Simulation summary

Q: What does r2SCAN+SOC give for ZnTl2F4 (100) (I4/mmm) (6.2 Å film)?
A: The electron affinity (EA) is 3.06 eV.

Task: estimate the GGA-PBEsol result for ordered CuIn0.5Al0.5Te2 (100) (I-4) (15.2 Å film).
Answer: electron affinity (EA) 3.86 eV